Calculated properties

compound, case, method, remark, net Rh growth per cycle (200 °C) [atoms/nm²]
"three-step thermal ALD of Rh on the Rh(211) surface with sequential [RhCl(PF3)2]2, O2 and H2 exposures", "doses: 10 Pa for 2 s then 100 Pa for 10 s then 100 Pa for 10 s, with 5 s purges", a mean-field microkinetic model on r²SCAN+rVV10//rev-vdW-DF2 (worse than guessing on published processes), "this model missed its lab check; every site acts as a step edge in the model; saturation is unsure, as dense layers rebuild the surface; the slab's lower magnetic state isn't used; self-limited growth", 3.8